Relaxed structures from a DFT study of Mn substituting for Si at the coincidence interface of tetragonal MoSi2(110) with N-terminated TiN(111)

They can include metastable forms and reference structures, such as a clean host or a free molecule. Learned potentials proposed many of the starting structures, and made any amorphous part.

A slab (Mo26N36Si52Ti27, net moment 1.1 μB), relaxed in r2SCAN with the first 30 atoms held:
141
Lattice="9.0347 0 0 4.4959 7.8367 0 0 0 35.65" pbc="T T F"
Ti 1.481 0.875 12.351
Ti 4.508 0.895 12.445
Ti 7.517 0.874 12.396
Ti 2.994 3.488 12.399
Ti 5.972 3.499 12.375
Ti 9.009 3.476 12.351
Ti 4.486 6.066 12.375
Ti 10.533 6.091 12.445
Ti 7.482 6.087 12.453
N 2.892 0.066 13.424
N 4.514 2.606 13.414
N 9.011 5.101 13.424
N 6.029 5.245 13.409
N 12.02 5.245 13.414
N 6.098 0.053 13.511
N 10.524 2.616 13.512
N 0.005 0.003 13.567
N 7.52 2.629 13.567
Mo 9.047 1.76 15.047
Si 2.433 0.372 15.161
Si 6.674 0.386 15.235
Si 2.192 3.023 15.203
Si 6.799 3.035 15.232
Si 9.047 4.551 15.161
Si 4.495 7.013 15.232
Mo 4.515 1.828 15.449
Mo 11.346 5.633 15.449
Mo 6.718 5.645 15.455
Si 4.536 4.381 15.595
Si 8.975 6.952 15.67
N 2.998 0.001 6.501
N 6.01 0.002 6.505
N 9.02 0.001 6.502
N 4.497 2.613 6.504
N 7.507 2.613 6.502
N 10.519 2.613 6.5
N 5.995 5.226 6.502
N 9.007 5.226 6.501
N 12.018 5.227 6.504
Ti 2.991 1.741 7.242
Ti 6 1.741 7.247
Ti 9.014 1.741 7.234
Ti 4.49 4.354 7.247
Ti 7.501 4.354 7.242
Ti 10.512 4.355 7.242
Ti 5.989 6.966 7.242
Ti 9 6.966 7.247
Ti 12.01 6.965 7.247
N 1.497 0.873 8.787
N 4.506 0.868 8.789
N 7.514 0.873 8.792
N 2.989 3.485 8.782
N 6.004 3.486 8.78
N 9.016 3.49 8.787
N 4.491 6.099 8.78
N 7.511 6.104 8.783
N 10.509 6.103 8.789
Ti 3.012 0.008 9.9
Ti 6.017 0.006 9.921
Ti 9.022 0 9.893
Ti 4.508 2.617 9.909
Ti 7.507 2.615 9.893
Ti 10.533 2.622 9.878
Ti 6.01 5.234 9.899
Ti 9.019 5.235 9.899
Ti 12.027 5.234 9.909
N 2.994 1.748 11.124
N 6.013 1.745 11.139
N 9.014 1.741 11.129
N 7.512 4.358 11.121
N 10.519 4.354 11.124
N 5.997 6.973 11.121
N 12.019 6.974 11.139
N 4.494 4.357 11.151
N 9.01 6.972 11.154
Si 10.125 2.384 17.5
Si 3.378 1.128 17.615
Si 7.934 1.116 17.56
Si 5.642 2.396 17.616
Mo 7.901 3.698 17.588
Si 10.174 4.994 17.614
Si 12.4 6.328 17.616
Mo 5.618 7.639 17.589
Mo 3.365 3.702 17.666
Si 5.655 5.029 17.668
Si 7.863 6.308 17.709
Mo 10.166 7.641 17.659
Si 2.24 0.444 19.87
Si 6.775 0.444 19.892
Mo 4.517 1.746 19.89
Mo 9.033 1.751 19.868
Si 2.255 3.058 19.88
Si 6.792 3.063 19.859
Si 4.483 4.349 19.883
Si 9.013 4.347 19.868
Mo 6.761 5.67 19.89
Mo 11.277 5.674 19.89
Si 4.517 6.992 19.861
Si 9.039 6.988 19.899
Si 3.396 1.103 22.148
Si 7.919 1.106 22.13
Si 5.633 2.396 22.139
Si 10.144 2.396 22.147
Mo 3.381 3.706 22.141
Mo 7.897 3.711 22.136
Si 5.646 5.023 22.15
Si 10.165 5.023 22.139
Si 12.398 6.317 22.141
Mo 5.629 7.63 22.144
Mo 10.146 7.63 22.148
Si 7.879 6.319 22.155
Si 2.261 0.445 24.448
Si 6.774 0.435 24.421
Mo 4.522 1.743 24.405
Mo 9.018 1.772 24.41
Si 2.271 3.07 24.418
Si 6.769 3.064 24.392
Si 4.508 4.363 24.395
Si 9.002 4.37 24.411
Mo 6.761 5.673 24.41
Mo 11.287 5.671 24.388
Si 4.505 6.987 24.396
Si 9.039 6.981 24.426
Si 10.093 2.37 26.618
Mo 3.416 3.735 26.587
Si 12.426 6.32 26.649
Mo 5.604 7.634 26.604
Mo 10.165 7.575 26.628
Si 7.879 1.107 26.708
Si 5.642 2.395 26.655
Mo 7.887 3.752 26.655
Si 5.607 5.048 26.666
Si 10.196 4.97 26.656
Si 7.854 6.374 26.73
Si 3.538 1.107 26.757
Mo 2.181 1.876 28.661
Mo 9.283 3.615 28.779
Si 2.592 4.404 28.829
Si 9.897 6.157 28.758
Si 6.457 7.23 28.851
Si 7.484 5.202 28.972

A slab (MnMo26N36Si51Ti27, net moment 1.1 μB), relaxed in r2SCAN with the first 30 atoms held:
141
Lattice="9.0347 0 0 4.4959 7.8367 0 0 0 35.65" pbc="T T F"
Ti 1.481 0.875 12.351
Ti 4.508 0.895 12.445
Ti 7.517 0.874 12.396
Ti 2.994 3.488 12.399
Ti 5.972 3.499 12.375
Ti 9.009 3.476 12.351
Ti 4.486 6.066 12.375
Ti 10.533 6.091 12.445
Ti 7.482 6.087 12.453
N 2.892 0.066 13.424
N 4.514 2.606 13.414
N 9.011 5.101 13.424
N 6.029 5.245 13.409
N 12.02 5.245 13.414
N 6.098 0.053 13.511
N 10.524 2.616 13.512
N 0.005 0.003 13.567
N 7.52 2.629 13.567
Mo 9.047 1.76 15.047
Si 2.433 0.372 15.161
Si 6.674 0.386 15.235
Si 2.192 3.023 15.203
Si 6.799 3.035 15.232
Si 9.047 4.551 15.161
Si 4.495 7.013 15.232
Mo 4.515 1.828 15.449
Mo 11.346 5.633 15.449
Mo 6.718 5.645 15.455
Si 4.536 4.381 15.595
Si 8.975 6.952 15.67
N 2.998 0.001 6.501
N 6.01 0.002 6.505
N 9.02 0.001 6.502
N 4.497 2.613 6.504
N 7.507 2.613 6.502
N 10.519 2.613 6.5
N 5.995 5.226 6.502
N 9.007 5.226 6.501
N 12.018 5.227 6.504
Ti 2.991 1.741 7.241
Ti 6 1.741 7.247
Ti 9.014 1.741 7.234
Ti 4.49 4.354 7.247
Ti 7.501 4.354 7.242
Ti 10.512 4.355 7.241
Ti 5.988 6.966 7.242
Ti 9 6.966 7.247
Ti 12.01 6.965 7.247
N 1.497 0.873 8.787
N 4.506 0.868 8.789
N 7.514 0.873 8.792
N 2.989 3.485 8.782
N 6.004 3.487 8.78
N 9.016 3.49 8.787
N 4.491 6.099 8.78
N 7.51 6.103 8.783
N 10.509 6.103 8.789
Ti 3.012 0.008 9.9
Ti 6.017 0.006 9.921
Ti 9.022 0 9.893
Ti 4.508 2.616 9.909
Ti 7.507 2.615 9.893
Ti 10.533 2.622 9.878
Ti 6.01 5.234 9.898
Ti 9.019 5.235 9.9
Ti 12.027 5.234 9.909
N 2.994 1.748 11.124
N 6.013 1.745 11.138
N 9.014 1.741 11.129
N 7.512 4.358 11.121
N 10.52 4.354 11.124
N 5.997 6.973 11.121
N 12.019 6.974 11.138
N 4.494 4.357 11.15
N 9.01 6.972 11.154
Si 10.126 2.386 17.502
Si 3.378 1.129 17.616
Si 7.934 1.116 17.559
Si 5.643 2.397 17.617
Mo 7.9 3.699 17.585
Si 10.174 4.995 17.616
Si 12.4 6.329 17.617
Mo 5.619 7.639 17.585
Mo 3.365 3.703 17.664
Si 5.654 5.029 17.67
Si 7.862 6.308 17.71
Mo 10.166 7.642 17.655
Si 2.241 0.446 19.87
Si 6.775 0.446 19.892
Mo 4.518 1.747 19.885
Mo 9.035 1.754 19.859
Si 2.258 3.062 19.885
Si 6.791 3.065 19.858
Si 9.015 4.349 19.87
Si 4.483 4.35 19.892
Mo 6.76 5.67 19.889
Mo 11.277 5.676 19.885
Si 4.517 6.993 19.86
Si 9.037 6.988 19.899
Si 3.395 1.109 22.149
Si 7.921 1.108 22.123
Si 5.631 2.404 22.137
Si 10.155 2.402 22.142
Mo 3.379 3.711 22.145
Mo 7.896 3.714 22.13
Si 10.166 5.021 22.148
Si 12.401 6.315 22.136
Mo 5.63 7.628 22.133
Mo 10.143 7.629 22.14
Si 5.645 5.024 22.168
Si 7.877 6.318 22.156
Mo 9.019 1.746 24.337
Si 6.79 0.449 24.376
Si 2.245 0.455 24.439
Mo 4.52 1.763 24.4
Si 6.771 3.072 24.398
Si 9.004 4.341 24.416
Si 4.496 4.362 24.448
Mo 6.762 5.67 24.406
Mo 11.287 5.671 24.405
Si 4.522 6.978 24.401
Si 9.032 6.983 24.416
Si 2.235 3.045 24.483
Si 3.49 1.092 26.641
Si 7.951 1.13 26.592
Si 5.651 2.424 26.643
Mo 7.895 3.733 26.621
Si 10.165 4.972 26.57
Si 12.438 6.328 26.636
Mo 5.666 7.618 26.628
Mo 10.194 7.645 26.586
Mo 3.397 3.739 26.73
Mn 10.069 2.32 26.848
Si 5.653 5.031 26.781
Si 7.92 6.344 26.754
Si 10.015 6.292 28.605
Mo 2.397 1.643 28.707
Mo 9.988 3.834 28.75
Si 7.728 4.952 28.869
Si 6.587 6.938 28.862
Si 3.375 3.891 29.193

A slab (MnMo26N36Si51Ti27, net moment 1.8 μB), relaxed in r2SCAN with the first 30 atoms held:
141
Lattice="9.0347 0 0 4.4959 7.8367 0 0 0 35.65" pbc="T T F"
Ti 1.481 0.875 12.351
Ti 4.508 0.895 12.445
Ti 7.517 0.874 12.396
Ti 2.994 3.488 12.399
Ti 5.972 3.499 12.375
Ti 9.009 3.476 12.351
Ti 4.486 6.066 12.375
Ti 10.533 6.091 12.445
Ti 7.482 6.087 12.453
N 2.892 0.066 13.424
N 4.514 2.606 13.414
N 9.011 5.101 13.424
N 6.029 5.245 13.409
N 12.02 5.245 13.414
N 6.098 0.053 13.511
N 10.524 2.616 13.512
N 0.005 0.003 13.567
N 7.52 2.629 13.567
Mo 9.047 1.76 15.047
Si 2.433 0.372 15.161
Si 6.674 0.386 15.235
Si 2.192 3.023 15.203
Si 6.799 3.035 15.232
Si 9.047 4.551 15.161
Si 4.495 7.013 15.232
Mo 4.515 1.828 15.449
Mo 11.346 5.633 15.449
Mo 6.718 5.645 15.455
Si 4.536 4.381 15.595
Si 8.975 6.952 15.67
N 2.998 0.001 6.501
N 6.01 0.002 6.505
N 9.02 0.001 6.502
N 4.497 2.613 6.504
N 7.507 2.613 6.502
N 10.519 2.613 6.5
N 5.995 5.226 6.502
N 9.007 5.226 6.501
N 12.018 5.227 6.504
Ti 2.991 1.741 7.241
Ti 6 1.741 7.247
Ti 9.014 1.741 7.234
Ti 4.49 4.354 7.247
Ti 7.501 4.354 7.242
Ti 10.512 4.355 7.242
Ti 5.988 6.966 7.242
Ti 9 6.966 7.247
Ti 12.01 6.965 7.247
N 1.497 0.873 8.787
N 4.506 0.868 8.789
N 7.514 0.873 8.792
N 2.989 3.485 8.782
N 6.004 3.486 8.78
N 9.016 3.49 8.787
N 4.491 6.099 8.78
N 7.51 6.103 8.783
N 10.509 6.103 8.789
Ti 3.012 0.008 9.9
Ti 6.017 0.006 9.921
Ti 9.022 0 9.893
Ti 4.508 2.616 9.909
Ti 7.507 2.615 9.893
Ti 10.533 2.622 9.878
Ti 6.01 5.234 9.898
Ti 9.019 5.235 9.9
Ti 12.027 5.234 9.909
N 2.994 1.748 11.124
N 6.013 1.745 11.138
N 9.014 1.741 11.129
N 7.511 4.358 11.121
N 10.519 4.354 11.124
N 5.997 6.973 11.121
N 12.019 6.974 11.138
N 4.494 4.357 11.15
N 9.01 6.972 11.154
Si 10.125 2.385 17.502
Si 3.377 1.129 17.616
Si 7.934 1.116 17.561
Si 5.642 2.397 17.617
Mo 7.9 3.699 17.585
Si 10.173 4.995 17.615
Si 12.4 6.329 17.617
Mo 5.618 7.639 17.586
Mo 3.364 3.703 17.664
Si 5.654 5.029 17.669
Si 7.862 6.308 17.71
Mo 10.166 7.642 17.656
Si 2.241 0.446 19.871
Si 6.775 0.447 19.893
Mo 4.516 1.747 19.885
Mo 9.033 1.754 19.863
Si 2.255 3.061 19.883
Si 6.788 3.063 19.858
Si 4.481 4.349 19.887
Si 9.014 4.349 19.87
Mo 6.759 5.671 19.889
Mo 11.276 5.676 19.884
Si 4.517 6.994 19.862
Si 9.037 6.99 19.9
Si 3.394 1.108 22.147
Si 7.921 1.11 22.131
Si 5.631 2.401 22.149
Mo 3.376 3.713 22.139
Mo 7.897 3.714 22.127
Si 10.165 5.024 22.141
Si 12.399 6.316 22.132
Mo 5.628 7.631 22.141
Mo 10.151 7.629 22.143
Si 10.15 2.398 22.15
Si 5.639 5.02 22.151
Si 7.876 6.321 22.158
Si 6.789 0.45 24.413
Mo 4.53 1.769 24.368
Mo 9.025 1.768 24.395
Si 6.763 3.067 24.411
Si 4.494 4.362 24.436
Si 8.992 4.351 24.381
Mo 6.758 5.665 24.403
Mo 11.281 5.661 24.395
Si 4.512 6.981 24.394
Si 9.033 7.02 24.413
Si 2.267 0.449 24.478
Si 2.273 3.045 24.453
Si 10.084 5.077 26.519
Si 5.603 2.378 26.643
Mo 7.874 3.759 26.638
Si 7.899 6.375 26.599
Mo 5.604 7.59 26.597
Mo 10.24 7.593 26.61
Si 7.92 1.112 26.674
Si 10.2 2.251 26.654
Mo 3.354 3.737 26.699
Si 5.622 5.013 26.73
Si 12.453 6.319 26.656
Mn 3.5 1.073 26.886
Mo 9.879 3.75 28.565
Si 10.724 6.092 28.64
Si 6.918 7.276 28.718
Si 7.879 5.144 28.827
Mo 2.538 1.982 28.89
Si 3.279 4.393 29.211

A slab (MnMo26N36Si51Ti27, net moment 4 μB), relaxed in r2SCAN with the first 30 atoms held:
141
Lattice="9.0347 0 0 4.4959 7.8367 0 0 0 35.65" pbc="T T F"
Ti 1.481 0.875 12.351
Ti 4.508 0.895 12.445
Ti 7.517 0.874 12.396
Ti 2.994 3.488 12.399
Ti 5.972 3.499 12.375
Ti 9.009 3.476 12.351
Ti 4.486 6.066 12.375
Ti 10.533 6.091 12.445
Ti 7.482 6.087 12.453
N 2.892 0.066 13.424
N 4.514 2.606 13.414
N 9.011 5.101 13.424
N 6.029 5.245 13.409
N 12.02 5.245 13.414
N 6.098 0.053 13.511
N 10.524 2.616 13.512
N 0.005 0.003 13.567
N 7.52 2.629 13.567
Mo 9.047 1.76 15.047
Si 2.433 0.372 15.161
Si 6.674 0.386 15.235
Si 2.192 3.023 15.203
Si 6.799 3.035 15.232
Si 9.047 4.551 15.161
Si 4.495 7.013 15.232
Mo 4.515 1.828 15.449
Mo 11.346 5.633 15.449
Mo 6.718 5.645 15.455
Si 4.536 4.381 15.595
Si 8.975 6.952 15.67
N 2.998 0.001 6.501
N 6.01 0.002 6.505
N 9.02 0.001 6.502
N 4.497 2.613 6.504
N 7.507 2.613 6.502
N 10.519 2.613 6.5
N 5.995 5.226 6.502
N 9.007 5.226 6.501
N 12.018 5.227 6.504
Ti 2.991 1.741 7.242
Ti 6 1.741 7.247
Ti 9.014 1.741 7.234
Ti 4.49 4.354 7.247
Ti 7.501 4.354 7.242
Ti 10.512 4.355 7.242
Ti 5.989 6.966 7.242
Ti 9 6.966 7.247
Ti 12.01 6.965 7.247
N 1.497 0.873 8.787
N 4.506 0.868 8.789
N 7.514 0.873 8.792
N 2.989 3.485 8.782
N 6.004 3.486 8.78
N 9.016 3.49 8.787
N 4.491 6.099 8.78
N 7.51 6.103 8.783
N 10.509 6.103 8.789
Ti 3.012 0.008 9.9
Ti 6.017 0.006 9.921
Ti 9.022 0 9.893
Ti 4.508 2.616 9.909
Ti 7.507 2.615 9.893
Ti 10.533 2.622 9.878
Ti 6.01 5.234 9.898
Ti 9.019 5.235 9.9
Ti 12.027 5.234 9.909
N 2.994 1.748 11.124
N 6.013 1.745 11.138
N 9.014 1.741 11.129
N 7.511 4.358 11.121
N 10.519 4.354 11.124
N 5.997 6.973 11.121
N 12.019 6.974 11.138
N 4.494 4.357 11.15
N 9.01 6.972 11.154
Si 10.126 2.385 17.502
Si 3.377 1.128 17.615
Si 7.935 1.116 17.559
Si 5.643 2.396 17.616
Mo 7.901 3.698 17.585
Si 10.174 4.994 17.615
Si 12.401 6.328 17.617
Mo 5.619 7.638 17.587
Mo 3.365 3.702 17.664
Si 5.655 5.028 17.669
Si 7.863 6.307 17.71
Mo 10.167 7.641 17.657
Si 2.239 0.443 19.876
Si 6.778 0.444 19.892
Mo 4.518 1.745 19.884
Mo 9.035 1.752 19.863
Si 2.257 3.06 19.88
Si 6.791 3.063 19.857
Si 9.017 4.349 19.87
Si 4.484 4.35 19.889
Mo 6.761 5.669 19.889
Mo 11.277 5.675 19.888
Si 4.517 6.991 19.86
Si 9.04 6.988 19.898
Si 3.398 1.106 22.142
Si 7.92 1.1 22.134
Si 5.636 2.4 22.127
Si 10.148 2.396 22.14
Mo 3.385 3.704 22.138
Mo 7.895 3.709 22.127
Si 7.876 6.315 22.145
Si 12.407 6.318 22.139
Mo 5.626 7.625 22.142
Mo 10.148 7.635 22.144
Si 5.639 5.022 22.167
Si 10.168 5.023 22.16
Si 2.262 0.436 24.4
Si 6.795 0.421 24.427
Mo 4.521 1.758 24.393
Mo 9.026 1.767 24.384
Si 2.263 3.063 24.43
Si 6.766 3.058 24.383
Si 4.471 4.378 24.444
Si 8.996 4.359 24.399
Mo 6.76 5.66 24.409
Mo 11.264 5.656 24.365
Si 9.04 6.986 24.4
Si 4.487 6.965 24.494
Si 10.178 5.095 26.529
Si 3.537 1.005 26.611
Si 10.088 2.293 26.593
Mo 7.891 3.733 26.629
Si 5.586 5.028 26.649
Mo 5.716 7.633 26.608
Mo 10.175 7.632 26.612
Si 7.924 1.012 26.67
Si 5.65 2.399 26.655
Mo 3.345 3.66 26.694
Si 7.91 6.325 26.708
Mn 12.542 6.317 27.447
Mo 2.476 1.916 28.596
Mo 9.767 3.75 28.562
Si 10.237 6.183 28.694
Si 6.698 7.188 28.82
Si 7.726 5.124 28.894
Si 3.069 4.434 29.17

A slab (MnMo26N36Si51Ti27, net moment 2.5 μB), relaxed in r2SCAN with the first 30 atoms held:
141
Lattice="9.0347 0 0 4.4959 7.8367 0 0 0 35.65" pbc="T T F"
Ti 1.481 0.875 12.351
Ti 4.508 0.895 12.445
Ti 7.517 0.874 12.396
Ti 2.994 3.488 12.399
Ti 5.972 3.499 12.375
Ti 9.009 3.476 12.351
Ti 4.486 6.066 12.375
Ti 10.533 6.091 12.445
Ti 7.482 6.087 12.453
N 2.892 0.066 13.424
N 4.514 2.606 13.414
N 9.011 5.101 13.424
N 6.029 5.245 13.409
N 12.02 5.245 13.414
N 6.098 0.053 13.511
N 10.524 2.616 13.512
N 0.005 0.003 13.567
N 7.52 2.629 13.567
Mo 9.047 1.76 15.047
Si 2.433 0.372 15.161
Si 6.674 0.386 15.235
Si 2.192 3.023 15.203
Si 6.799 3.035 15.232
Si 9.047 4.551 15.161
Si 4.495 7.013 15.232
Mo 4.515 1.828 15.449
Mo 11.346 5.633 15.449
Mo 6.718 5.645 15.455
Si 4.536 4.381 15.595
Si 8.975 6.952 15.67
N 2.998 0.001 6.501
N 6.01 0.002 6.505
N 9.02 0.001 6.502
N 4.497 2.613 6.504
N 7.507 2.613 6.502
N 10.519 2.613 6.5
N 5.996 5.226 6.502
N 9.007 5.226 6.501
N 12.018 5.227 6.504
Ti 2.991 1.741 7.241
Ti 6 1.741 7.247
Ti 9.014 1.741 7.234
Ti 4.49 4.354 7.247
Ti 7.501 4.354 7.242
Ti 10.512 4.355 7.241
Ti 5.989 6.966 7.242
Ti 9 6.966 7.247
Ti 12.01 6.965 7.247
N 1.497 0.873 8.787
N 4.506 0.868 8.789
N 7.514 0.873 8.792
N 2.989 3.485 8.782
N 6.004 3.487 8.78
N 9.016 3.49 8.787
N 4.491 6.099 8.78
N 7.51 6.103 8.783
N 10.509 6.103 8.788
Ti 3.012 0.008 9.9
Ti 6.017 0.006 9.921
Ti 9.022 0 9.893
Ti 4.508 2.616 9.909
Ti 7.507 2.615 9.893
Ti 10.534 2.622 9.878
Ti 6.01 5.234 9.898
Ti 9.02 5.235 9.9
Ti 12.027 5.234 9.909
N 2.994 1.748 11.124
N 6.013 1.745 11.138
N 9.014 1.741 11.128
N 7.512 4.358 11.121
N 10.52 4.354 11.124
N 5.997 6.973 11.121
N 12.02 6.974 11.138
N 4.494 4.357 11.15
N 9.01 6.972 11.154
Si 10.126 2.386 17.501
Si 3.378 1.129 17.617
Si 7.934 1.116 17.56
Si 5.643 2.397 17.617
Mo 7.9 3.699 17.584
Si 10.173 4.995 17.616
Si 12.401 6.329 17.617
Mo 5.619 7.639 17.585
Mo 3.364 3.702 17.663
Si 5.653 5.028 17.67
Si 7.863 6.308 17.711
Mo 10.167 7.642 17.654
Si 2.242 0.445 19.87
Si 6.776 0.446 19.891
Mo 4.517 1.747 19.884
Mo 9.034 1.753 19.859
Si 2.258 3.061 19.887
Si 6.788 3.064 19.861
Si 9.014 4.349 19.869
Si 4.484 4.35 19.889
Mo 6.76 5.67 19.888
Mo 11.276 5.675 19.882
Si 4.516 6.991 19.861
Si 9.036 6.988 19.9
Si 3.398 1.107 22.143
Si 7.92 1.109 22.121
Si 10.151 2.398 22.141
Mo 3.381 3.71 22.141
Mo 7.897 3.707 22.128
Si 10.166 5.023 22.136
Si 12.406 6.315 22.141
Mo 5.626 7.633 22.133
Mo 10.15 7.632 22.134
Si 5.633 2.405 22.15
Si 5.637 5.019 22.168
Si 7.875 6.316 22.167
Si 2.261 0.436 24.429
Si 6.791 0.45 24.379
Mo 4.519 1.751 24.394
Mo 9.033 1.761 24.377
Si 2.26 3.057 24.42
Si 6.764 3.093 24.429
Si 8.993 4.358 24.394
Mo 6.777 5.68 24.373
Mo 11.277 5.674 24.386
Si 4.531 6.962 24.414
Si 9.031 6.984 24.402
Si 4.512 4.369 24.519
Si 10.124 5.076 26.533
Si 7.892 1.086 26.643
Si 10.094 2.312 26.616
Si 5.643 2.481 26.623
Si 12.484 6.3 26.608
Mo 5.632 7.64 26.62
Mo 10.195 7.626 26.579
Si 3.534 1.03 26.671
Mo 3.305 3.68 26.673
Mo 7.923 3.703 26.658
Si 7.821 6.302 26.696
Mn 5.488 4.962 27.566
Mo 9.954 3.801 28.617
Si 10.197 6.25 28.624
Mo 2.331 1.685 28.653
Si 6.574 6.985 28.84
Si 7.796 5.046 28.86
Si 3.404 3.875 29.136
